Bi2 Fr9 Sb1 (space group Immm, orthorhombic), (010) in-plane biaxial strain of -2.25% | PET-MAD-S 1.6 (machine-learned potential) (remark: doubtful: it relaxed to a cell whose proportions differ from the given one's by over 8%) | mean atomic volume 58 Å3/atom
zirconium ditelluride (space group P6$_3$mc, hexagonal) | rev-vdW-DF2 | mean atomic volume 30 Å3/atom
Cu2 Na1 S4 V1 (space group P$\bar{4}$2m, tetragonal), +1.2% uniaxial deformation along [110] | SevenNet-l3i5 (machine-learned potential) | mean atomic volume 25 Å3/atom
Pb7 S6 Se2 Sn1 (space group C2/m, monoclinic) | HSE | mean atomic volume 27 Å3/atom